trigonal LiNbO3, Pb(Nb) | r2SCAN with HSE06 band edges (remark: spin-orbit coupling matters here, and is left out; the host's gap is unsure; the carriers probably lie mostly on the host's atoms; this method missed its lab check) | transition level (+/−) above E_v: 1.26 eV | transition level (+/−) below E_c: 3.77 eV
Ru (space group P6_3/mmc), random distribution of Ti on the Ru sublattice, concentration of 12.0 per 100 host sites | r2SCAN on PBEsol geometries | N(E_F): 0.82 states/(eV atom)
otherwise hydrogen-covered silicon(001)-2×1 with a top layer of germanium, band of the symmetric Ge-Si stretch of SiH2 bonded to two Ge (one mode per cell) at the reacting site before the step SiH2* → Si* + H2(g) (bridging the two atoms of one dimer (Ge and Ge)), cell area 2.4 nm² | DFT-PBEsol | harmonic wavenumber: 389 1/cm
amorphous In-Zn-O with In:Zn = 1:3, Zn atom (bonded to 5 O; 3.75 Å from the defect) at an O vacancy holding one H (charge -1; as H on metal; the missing O was bonded to 1 In and 3 Zn; nearest metals In at 1.7 Å, Zn at 1.9 Å, Zn at 2.0 Å, Zn at 2.2 Å and Zn at 3.1 Å) | DFT-r2SCAN (remark: such values missed their lab check; a learned potential made the glass; it may ionize in a larger cell; metals trap two of the electrons, and in HSE06 such forms are almost never as stable as charge +1) | ⁶⁷Zn quadrupole coupling constant (C_Q): -13.9 MHz | electric-field-gradient (EFG) asymmetry η: 0.69
the reaction Al(C2H5)Cl* → Al(C2H5)* + Cl* on Al/Ru-terminated RuAl(110) | harmonic transition-state theory on optB88-vdW//rev-vdW-DF2 (remark: the same calculation in rev-vdW-DF2 missed its lab check on barriers) | log10 k_fwd (s⁻¹) at 200 °C: 11.4 | log10 k_fwd (s⁻¹) at 300 °C: 11.7 | log10 k_fwd (s⁻¹) at 400 °C: 12.0 | common logarithm of the rate constant of the back reaction in s⁻¹ per site, at 300 °C and unit coverages: 11.6
clean monoclinic ZrO2(-111) surface, Al atom (bonded to 3 C, and to O of the surface) of intact adsorbed AlEt3, adsorbed at a surface density of 0.75 × 10¹⁴ per cm² | PBEsol ΔSCF on r2SCAN+rVV10 geometries (remark: not checked against measurements) | Al 2p3/2 core-electron binding energy shift (ΔCEBE) from Al attached to 3 C in gaseous Al(C2H5)3: -1.76 eV
wurtzite GaN (space group P6_3mc), Al(Ga)-N(i) complex, ground-state configuration in each charge state | DD-r2SCAN (remark: not checked against measurements) | lowest principal value of the force dipole tensor at defect charge q = 0 (positive when it dilates the crystal): 6.9 eV | P_2 (q = 0), elastic dipole tensor eigenvalue with P_1 ≤ P_2 ≤ P_3 (positive for expansion): 10.1 eV | highest principal component of the elastic dipole tensor, P_max (charge state 0, positive for expansion of the host): 16.9 eV
a Si vacancy with added 4 H near the interface of Si4O5N2 on Si(001), 3.4 Å into the Si from interface 1 | DFT-r2SCAN (remark: one site in one model; a nearby site is lower; a lower state of another sort isn't counted; a broken-symmetry spin state; not checked against measurements) | reaction energy ΔE for passivation with a reservoir of H2 molecules (Fermi level in the middle of the silicon band gap, negative when exothermic): -3.39 eV
interstitial O atom in the vicinity of the a-Al2O3/a-InGaZn4O7 interface, 0.3 Å into the amorphous Al2O3 from interface 2, bonded to 3 Al at charge 0, bonded to 3 Al at charge -2, Fermi level at the VBM of amorphous InGaZn4O7, against O2 molecules | DFT-r2SCAN (remark: one site in one model; the defect moves or rebonds away from this site; not checked against measurements) | formation energy, charge state 0: 0.52 eV
conversion of adsorbed Mo((CH3)3CN)2(N(CH3)2)2 into Mo((CH3)3CN)2(CH3NCH2)(N(CH3)2) and an H atom, both adsorbed, on molybdenum (321) precovered by 5.4 Si atoms per square nanometre, surface cell area 1.67 nm² | optB88-vdW//rev-vdW-DF2 (remark: the same calculation in rev-vdW-DF2 missed its lab check on clean surfaces' barriers; the clean surface's value is doubtful) | ΔE_a,app (covered − clean), with gas-phase reference states: 1.77 eV
hydrogen-terminated germanium (111) with one Ge-H bond per top-layer atom, etch step (*Ge)3GeH + CF3(g) → (*Ge)3Ge• + CHF3(g) (CF3• taking H), 1.25 nm² surface cell | r2SCAN+rVV10 | ZPE(adsorbed reactant state) − ZPE(separated reactants): 0 eV | zero-point energy correction to the reaction energy from separated reactants to separated products: 0.15 eV
Al3Ru2 (space group I4/mmm), Hf in solid solution, chemical potentials bounded by the elemental phases or spontaneous vacancy formation, competing compounds not considered | optB86b-vdW on r2SCAN geometries (remark: the same calculation in r2SCAN missed its lab check; this route is in doubt) | Q (V_Ru mechanism, equilibrium, Ru-rich, from the most stable site): 8.01 eV | Ru-rich equilibrium activation enthalpy of diffusion via V_Al, with its most stable site as the zero of energy: 3.20 eV | Al-rich equilibrium activation enthalpy of diffusion via V_Ru, with its most stable site as the zero of energy: 3.55 eV | Q (V_Al mechanism, equilibrium, Al-rich, from the most stable site): 4.31 eV
bare alpha-quartz SiO2 (0001) with a siloxane (Si–O–Si) bridged termination, C atom (in C3H8N; bonded to 2 H, C and N) of the adsorbed product of the step Hf(NEtMe)4 → Hf(NEtMe)3* + NEtMe*, adsorbed at a surface density of 0.70 × 10¹⁴ per cm² | PBEsol ΔSCF on r2SCAN+rVV10 geometries (remark: its lab check passed, but had no case like this; the product may have lower forms) | E_B(C 1s) (adsorbate-free surface E_vac = 0, calibrated to one experimental line): 291.56 eV
hexagonal BN, B(N)-B(N) complex, at the measured lattice, charge +1, spin 1/2, about Cs symmetry, nucleus: B with 1 N at 1.33 Å and 2 B at 1.56 to 1.57 Å, 1.56 Å from the atom with the most spin | r2SCAN on HSE06 geometries (remark: in a test radical the isotropic part was over 25% off the all-electron value) | ¹¹B Fermi contact term A_iso: -9.34 MHz | axial part b of the boron-11 hyperfine tensor (where A∥ = a + 2b): 5.89 MHz
an extra V atom in amorphous Si3N4, charge 0, mean over cells' lowest sites | PBEsol on r2SCAN geometries (remark: not checked against measurements; a learned potential made the glass; the guest binds to a flaw of the glass in some cells) | solution energy with bulk vanadium as the reference state: 1.05 eV | incorporation energy relative to an isolated V atom: -4.93 eV
an O vacancy near the interface of amorphous Al2O3 on ZnO(11-20), 0.6 Å into the ZnO from interface 2, at a site bonded to 1 Al + 3 Zn | DFT-HSE06 (remark: one site in one model; a metastable level; this method missed its lab check; includes rebonding) | E_T,vert(+1→0) − E_V(ZnO): 3.07 eV | Franck-Condon relaxation energy in charge state 0 after the vertical transition from +1: 0.78 eV | E_T,vert(0→+1) − E_V(ZnO): 1.11 eV | Franck-Condon relaxation energy in charge state +1 after the vertical transition from 0: 1.19 eV | ΔQ (+1/0): 5.4 amu^½ Å